Computed values

At the SevenNet-0 (machine-learned potential) level, Pb2HfNbO6 (space group Fm-3m) shows a formation energy of -2.25 eV/atom.
At the HSE06 hybrid DFT level, SrPtSn$_2$Ge (space group I4mm) shows a formation energy of -0.67 eV/atom.
At the MACE-MPA-0 (machine-learned potential) level, MgZrO$_3$ (space group P4mm) shows a formation energy of -2.91 eV/atom.
At the HSE06 hybrid DFT level, CaAgBi$_2$ (space group P4/nmm) shows a formation energy of -0.43 eV/atom.